DFT results

| formula | symmetry | case | theory | remark | result |
|---|---|---|---|---|---|
| W | Im3̄m, #229 | ordered Nb-for-W substitution (1 per 16 W sites), charge-neutral W₁₅Nb cell with Pm-3m symmetry, uniaxial tensile loading along [100], all other stress components relaxed to zero | r2SCAN | - | separation of the neighboring tungsten atoms pulled apart most under tensile loading to 0% strain 3.186 Å; separation of the neighboring tungsten atoms pulled apart most under tensile loading to 1% strain 3.220 Å; separation of the neighboring tungsten atoms pulled apart most under tensile loading to 2.5% strain 3.269 Å; separation of the neighboring tungsten atoms pulled apart most under tensile loading to 5% strain 3.353 Å; separation of the neighboring tungsten atoms pulled apart most under tensile loading to 7.5% strain 3.437 Å; separation of the neighboring tungsten atoms pulled apart most under tensile loading to 10% strain 3.524 Å |
| W5Si3 | I4/mcm | W5Si3-type structure, in tension along [001], other stresses relaxed | r2SCAN | past the first instability in r2SCAN | separation of the neighboring tungsten atoms pulled apart most under tensile loading to 37.5% strain 3.394 Å; separation of the neighboring tungsten atoms pulled apart most under tensile loading to 40% strain 3.456 Å; separation of the neighboring tungsten atoms pulled apart most under tensile loading to 42.5% strain 3.518 Å; separation of the neighboring tungsten atoms pulled apart most under tensile loading to 45% strain 3.580 Å |